Crystal & Symmetry & Case & Functional & Remark & Result \\
\hline
CaBi2 & Cmcm & - & LDA & without LO-TO splitting & highest optical phonon frequency at Γ 176 cm⁻¹ \\
V-W compound VW & Cmmm, no. 65 & - & PBEsol & - & volume 14.3 Å³/atom \\
Rb$_2$SrSn$_2$Se$_4$ (rubidium strontium tin selenide) & C2/m, no. 12 & - & r²SCAN & doubtful & static relative permittivity 15.5 \\
HgZn$_2$CdSSe$_3$ & Cm, no. 8 & - & LDA & - & calculated band gap 0.15 eV \\
ordered Si$_{0.5}$Ge$_{0.25}$Sn$_{0.25}$ & R3m, no. 160 & under biaxial strain of +2.4% in the (0001) plane & r2SCAN-L & - & density of states within about 0.2 eV of the Fermi energy 0.030 states/eV per atom; E(ε) − E(0) 10.65 meV/atom; direction-averaged in-plane stress σ$_{ip}$ (positive for tension) 3.354 GPa \\
GaAlPSb & P$\bar{4}$m2, no. 115 & under an applied pressure of 1.5 GPa & MN15 & - & calculated smallest valence-to-conduction band gap at the same k-point 2.240 eV \\
Ti$_4$SnGeAs$_2$Te$_4$ & I$\bar{4}$2m, no. 121 & - & rVV10 & without LO-TO splitting & highest optical phonon frequency at Γ 244 cm⁻¹ \\
Mg$_2$BiSbO$_6$ & R$\bar{3}$, no. 148 & - & SevenNet-l3i5 (machine-learned potential) & - & formation energy -1.89 eV atom⁻¹ \\
HfTa$_2$CN$_2$ & Immm, no. 71 & - & optB88-vdW & - & density of states within about 0.2 eV of the Fermi energy 0.344 states/eV per atom \\
Ba-Ga-Sn compound BaGa$_3$Sn & I4mm, no. 107 & - & HISS & - & density of states within about 0.2 eV of the Fermi energy 0.203 states/eV per atom \\
Cs$_4$AuAgAs$_2$ (cesium gold silver arsenide) & C2/m, no. 12 & - & DD-RSH-CAM & - & calculated band gap 1.94 eV \\
InAl$_3$N$_3$P & P3m1, no. 156 & - & PBEsol+D3(BJ) & - & density of states within about 0.2 eV of the Fermi energy 0.073 states/eV per atom \\
Ba$_2$MgInAu$_4$Zn$_4$ & C2/m, no. 12 & - & r2SCAN+D4 & - & density of states within about 0.4 eV of the Fermi energy 0.417 states/eV per atom \\
Ti-Ta-W compound TiTa$_2$W$_5$ & I4/mmm, no. 139 & - & PET-OMat-S (machine-learned potential) & - & volume 16.6 Å³/atom \\
Ta-Mo-Rh compound TaMo$_5$Rh$_2$ & P$\bar{4}$m2, no. 115 & in the unit cell of TaV$_5$Rh$_2$ & r²SCAN & - & mean nearest-neighbor separation 2.470 Å; mean distance d$_{avg}$ of the 14 nearest atoms from the Mo site 2.803 Å \\
Pt-Au compound Pt$_2$Au & I4/mmm, no. 139 & - & SCAN+rVV10 & - & volume 15.4 Å³/atom \\